Calculated properties

Crystal & Symmetry & Case & Method & Remark & Result & measured \\
\hline
Y2InN3 & Immm & - & MACE-MPA-0+D3(BJ) (machine-learned potential) & - & mean atomic volume 14 Å³ per atom & - \\
2H-WTe2 & P63/mmc & +2.4% biaxial strain in the (0001) plane & GW (G0W0@PBEsol) & - & theoretical VBM–CBM gap 0.9 eV & WTe2 (1T'): band gap 0.06 eV (monolayer, film, epitaxial, approximate, spin-orbit gap, STS and ARPES) \\
NiAs-type BeTe & P6$_3$/mmc & - & DFT (PBE) & doubtful & bulk modulus B$_0$ 98 GPa & BeTe (F-43m): bulk modulus 66.8 GPa \\
MgPb$_2$S$_3$ & Pmn2$_1$ & - & PET-OMAD-S (machine-learned potential) & - & mean atomic volume 24 Å³ per atom & - \\